According to r2SCAN+rVV10, 0.25 ML O(hcp)-(2×2)/Ru(0001) + 11.9 F(ads) per nm² (1.01 nm² cell) (remark: a rebuilt layer, which a real surface needn't reach) has a number of broken back bonds per cell of 11. At the r2SCAN+rVV10 level, H-covered AlN(101̄0) at a coverage of 13.0 H atoms/nm², starting from the clean surface (0.93 nm² cell) shows a number of broken back bonds per cell of 0.0. According to r2SCAN+rVV10, initially bare Si0.5Ge0.5(100), with buckled dimers (p(2×2)), after adsorbing 4.9 HCl per nm² (1.23 nm² cell) (remark: a rebuilt layer, which a real surface needn't reach; one random arrangement of the alloy) has a number of broken back bonds per cell of 5. According to r2SCAN+rVV10, initially clean anatase TiO₂(101) after adsorption of 2.6 HF/nm² (1.16 nm² cell) has a number of broken back bonds per cell of 0.0. According to r2SCAN+rVV10, H-terminated Si(110) (one H per top Si atom) with 1.6 H per nm² additionally adsorbed (1.25 nm² cell) (remark: a rebuilt layer, which a real surface needn't reach) has a number of broken back bonds per cell of 1. According to r2SCAN+rVV10, F-modified alpha-Al₂O₃(0001) carrying 15.3 bridging F per nm², after each of 4.4 O per nm² was replaced by 2 F (1.37 nm² cell) (remark: a rebuilt layer, which a real surface needn't reach) has a number of broken back bonds per cell of 3. At the r2SCAN+rVV10 level, a restructured amorphous Si₃N₄ surface bearing NH₂ and NH following exchange of 2.6 NH₂ per nm² for chlorine (1.16 nm² cell) (remark: one patch of a glass that a learned potential made) shows a number of broken back bonds per cell of 0.0. According to r2SCAN+rVV10, a rearranged model of F-containing a-SiO₂ with O replaced at an areal density of 2.1 nm⁻² by 2 F per O (1.45 nm² cell) (remark: one patch of a glass that a learned potential made) has a number of broken back bonds per cell of 0.0. At the r2SCAN+rVV10 level, initially bare Mo(100), after adsorbing 15.2 Cl per nm² (0.79 nm² cell) (remark: a rebuilt layer, which a real surface needn't reach; r2SCAN+rVV10's magnetism here may be an artefact) shows a number of broken back bonds per cell of 7. According to r2SCAN+rVV10, initially bare W(110), after adsorbing 3.5 F per nm² (0.85 nm² cell) has a number of broken back bonds per cell of 0.0. At the r2SCAN+rVV10 level, O-covered NiAl(110) at a coverage of 17.3 O atoms/nm², starting from the clean surface (0.92 nm² cell) (remark: a rebuilt layer, which a real surface needn't reach; r2SCAN+rVV10's magnetism here may be an artefact) shows a number of broken back bonds per cell of 76. According to r2SCAN+rVV10, hydroxylated monoclinic HfO2(001), with 7.6 bridging OH per nm², after replacing 5.7 OH per nm² by Br (1.05 nm² cell) has a number of broken back bonds per cell of 0.0.